Simulation summary

At the PBEsol level, a neutral vacancy on the Ga sublattice (next to 4 P) in In4Ga2P5As in No. 6 (24-atom cell) shows a calculated width of the largest electronic gap close to E_F of 0.209 eV and a calculated E_LUMO − E_HOMO of 0.000 eV. According to r²SCAN+D3(BJ), C at the O position (2-fold site) in copper(II) metasilicate (CuSiO3) in No. 51 (1 in 24) (remark: not the ground state) has an energy of substitution of 7.4 eV. According to PBEsol, a (10-10) slab of CaCuAs in No. 189 (11.7 Å film) has a calculated band gap E_g of 0.0 eV. According to HSE06, Cu at the Ge position in GeAs2Te4 in No. 166 (1 in 4) has a calculated width of the largest electronic gap close to E_F of 0.534 eV and a calculated E_LUMO − E_HOMO of 0.000 eV. According to r²SCAN+rVV10+SOC, Ti at the vanadium position in NiV2Se6 in No. 12 (1 in 6) has a density of electronic states g(E) within roughly 0.4 eV on either side of the Fermi level of 0.326 states/eV per atom. At the PET-OMat-S (machine-learned potential) level, a (001) slab of YNi2Zn in No. 51 (6.5 Å film) shows a surface energy γ of 0.8 J m-2. According to BLYP, Fe3Co2Pt4 in No. 12 has a density of electronic states g(E) within roughly 0.2 eV on either side of the Fermi level of 0.776 states/eV per atom, a spin polarization P close to the Fermi level of -48.88 % and a highest spin magnetic moment among all atomic sites of 2.937 μB. At the r2SCAN level, Sr3Pd2Sn3 in No. 12 shows an E_form of -0.7 eV/atom.